Computed values

LiC6 [P6/mmm], (10-10) surface, 7.5 Å film by DFT (PBEsol) → D(E) averaged from about 0.2 eV below to about 0.2 eV above E_F 0.323 states/eV per atom